{"compound": "ScIrSb", "space_group": "F-43m, no. 216", "method": "r2SCAN meta-GGA", "density [g/cc]": 9.49, "ΔE vs. competing phases [meV atom⁻¹]": -81, "crystal binding energy relative to isolated atoms [eV per atom]": 5.54, "N(EF) [per eV per atom]": 0.82}